- SrRh2SiGe (P4/nmm): PET-OMat-S (machine-learned potential) elastic constant C44 50.65 GPa, Poisson's ratio (Hill average) 0.325, longitudinal speed of sound in a polycrystal 4.869 km/s, transverse speed of sound in a polycrystal 2.478 km/s, elastic Debye temperature 312.8 K